Computed values

formula; space group; case; method; volume [Å³ per atom]
In2B2N3P; P3m1; -; PBE+D3(BJ); 13.1
Zn₂MgO₃; Cm, #8; Cm order with 39% unlike pairs; rigid-ion Morse (force field); 11.8
Ga3N2Sb; P3m1; +2.25% biaxial strain in the (0001) plane; r2SCAN+rVV10; 17.0
Sn₂TaSe₆; P3̄m1, #164; -; PBE+D3(BJ); 24.1
InGaSb2; Pmn21; -; DFT (LDA); 30.4
Mg2WGeO6; R3; -; DFT-PBE; 11.4
eta-Fe₂C; -; +1.5% biaxial strain in the (100) plane; DFT-PBEsol; 9.4
Ti₃CN₂; Immm, #71; -; PET-OMat-S (machine-learned potential); 9.8
Ga₅PAs₂Sb₂; R3m, #160; at 4.5 GPa; DFT-PBE; 23.8
SnTiS₃Se; P3m1, #156; -; PBE+D3(BJ); 21.1
Cd₄Te₃Se; P4̄3m, #215; -3% biaxial strain in the (111) plane; PBE+D3(BJ); 32.4
Sc₂LaS₄Br; P4/mmm, #123; -; DFT-r2SCAN; 29.5